First-principles data

SiH3CH3* → SiH2CH3* + H* on Ni/Si-terminated NiSi(111) with 5.2 preadsorbed CH3 per nm², supercell area of 1.16 nm² by RPBE//rev-vdW-DF2 (remark: not checked against measurements) => reaction energy at infinite separation of the adsorbed species 0.59 eV